triclinic Bi3AgS6 (P-1, triclinic), uniaxially strained by -0.8% along [010] by optPBE-vdW (remark: without LO-TO splitting) → highest-frequency Γ mode without LO–TO splitting 314 cm⁻¹